DFT results

compound, method, remark, adatom–surface-atom exchange energy [eV]
single Ir atom adsorbed on Rh(100), r2SCAN+rVV10, the program warned about an electronic state; functionals disagree on its spin, -0.521
single Mo atom adsorbed on Ti(0001), DFT-PBEsol, the program warned about an electronic state; functionals disagree on its spin, -1.036
a single Cu adatom on one layer of pseudomorphic Ag on W(110), r2SCAN+rVV10, the clean slab's structure differs between functionals; the added element's arrangement is assumed, -0.809
one copper adatom on a 1×1 commensurate palladium overlayer two atomic layers thick on Mo(110), r2SCAN+rVV10, "the adatom is partly embedded, or the surface buckles under it; probably depends on the cell's size; the added element's arrangement is assumed", 0.276
single Ru adatom on the Cu_0.75Ag_0.25 top layer of Cu(111), r2SCAN+rVV10, the added element's arrangement is assumed, -0.680
a single Mo adatom on Co(0001) with Ta in a quarter of its top layer, RPBE, the added element's arrangement is assumed, 0.606
single Ru adatom atop a coherently strained Co monolayer on Ru(0001), DFT-PBEsol, "the adatom is metastable, as it's lower once it enters or rearranges the surface; it's partly embedded in the top layer; functionals disagree on its spin; the added element's arrangement is assumed", -0.485
single Mo atom adsorbed on Ir(110), DFT-PBEsol, -, -0.368
single Ru atom adsorbed on Pd(100), DFT-PBEsol, -, -0.696
a single Mo adatom on Ta(110) with Al in a quarter of its top layer, r2SCAN+rVV10, the added element's arrangement is assumed, -1.013